Simulation summary

* gas-phase abstraction TiCpCl3 + CH3 → TiCpCl2 + CH3Cl: ωB97X-D3(BJ) q_Hirshfeld(Ti) in product 1 0.36 e, length of the newly formed C–Cl bond in the second product 1.77 angstrom, C-Cl Mayer BO (bond formed, product 2) 0.97, Hirshfeld charge at the C center of the second product -0.08 e